| formula | symmetry | system | method | remark | energy of formation [eV] |
|---|---|---|---|---|---|
| SrAg2Si2 | I4/mmm | neutral Ag-on-Si antisite, 25-atom cell, from the pure elements | r2SCAN+SOC | doubtful: it includes the strain energy of another functional's geometry | 0.69 |
| Sr2TiSnO6 | I4/m | neutral Sr vacancy, 30-atom cell, from the pure elements | r2SCAN+D3(BJ) | doubtful: it includes the strain energy of another functional's geometry | 10.18 |
| triclinic Si$_6$C$_5$Ge | P1, No. 1 | V$_\text{Si}$[0] (site 4 of 6), 36-atom supercell, elemental reference states | DFT-PBE | doubtful: it includes the strain energy of another functional's geometry | 4.03 |
| cubic ScTaMo$_4$ | F-43m, No. 216 | Mo$_\text{Ta}$[0], 24-atom supercell, elemental reference states | PET-MAD-S 1.6 (machine-learned potential) | - | 0.80 |
| orthorhombic WMoSi$_4$ | Cmme, No. 67 | V$_\text{Si}$[0] (next to 1 Mo, 5 Si and 4 W), 36-atom supercell, elemental reference states | DFT-PBEsol | - | 3.15 |
| orthorhombic Mg$_2$BiVO$_6$ | Pnma, No. 62 | v$_\text{V}$[0], 40-atom supercell, elemental reference states | DFT-PBE | - | 12.08 |
| GaAl5AsP5 | Pmm2 | neutral Al-on-P antisite (next to 2 Al and 2 Ga), 24-atom cell, from the pure elements | DFT-PBE | doubtful | 3.49 |
| monoclinic InGaN$_2$ | Cm, No. 8 | N$_\text{i}$[0], 36-atom supercell, elemental reference states | DFT-PBEsol | - | 3.18 |
| HfZr3O8 | Amm2 | neutral O vacancy (site 2 of 6), 24-atom cell, from the pure elements | DFT-PBEsol | - | 6.01 |
| tetragonal HfZrO$_4$ | P-4m2, No. 115 | V$_\text{O}$[0] (next to 2 Hf), 24-atom supercell, elemental reference states | DFT-PBEsol | - | 6.29 |
| SnSi7 | P-43m | neutral Sn-on-Si antisite (next to 4 Si), 32-atom cell, Sn-rich | rSCAN | doubtful: it includes the strain energy of another functional's geometry | 0.47 |
| SnGe2SiO8 | P2 | neutral O vacancy (site 3 of 4), 24-atom cell, from the pure elements | MACE-MPA-0 (machine-learned potential) | - | 3.90 |
| GeSi3O8 | C2 | neutral Ge-on-Si antisite (site 1 of 2), 24-atom cell, from the pure elements | MACE-MPA-0 (machine-learned potential) | - | 3.60 |
| ZrNbC2 | R-3m | neutral C vacancy, 28-atom cell, from the pure elements | DFT-PBEsol | - | 0.51 |
| GeSi2N4 | P21/m | neutral N vacancy (site 2 of 4), 28-atom cell, from the pure elements | DFT (LDA) | - | 5.07 |
| Nb5C2N3 | P-6m2 | neutral N-on-C antisite, 40-atom cell, from the pure elements | DFT-PBEsol | - | -2.35 |
| As | Cmce | neutral As interstitial, 24-atom cell, from the pure elements | PBE+D3(BJ) | - | 2.19 |
| rhombohedral Ti$_2$CO | R-3m, No. 166 | V$_\text{Ti}$[0], 28-atom supercell, elemental reference states | DFT-PBE | doubtful: it includes the strain energy of another functional's geometry | 2.90 |
| orthorhombic HfO$_2$ | Pbca, No. 61 | O$_\text{i}$[0], 24-atom supercell, O-rich conditions | DFT-PBEsol | doubtful: it includes the strain energy of another functional's geometry | 1.08 |
| Mo2S3Se | P-3m1 | neutral S vacancy (site 1 of 3), 36-atom cell, from the pure elements | r2SCAN+D3(BJ) | - | 3.40 |
| NaSbO3 | Fd-3m | neutral Sb vacancy, 40-atom cell, from the pure elements | RPBE | doubtful: it includes the strain energy of another functional's geometry | 11.21 |
| half-Heusler AuMnSn | - | Sn$_\text{Mn}$[0], 24-atom supercell, elemental reference states | BLYP | doubtful: it includes the strain energy of another functional's geometry | 1.01 |
| orthorhombic HfTaNbC$_3$ | Imm2, No. 44 | V$_\text{Nb}$[0], 30-atom supercell, elemental reference states | rev-vdW-DF2 | doubtful: it includes the strain energy of another functional's geometry | 5.60 |
| monoclinic Cs$_2$Te$_3$ | Cc, No. 9 | V$_\text{Te}$[0] (5-fold site), 30-atom supercell, Cs-rich conditions | DFT-PBE | - | 0.05 |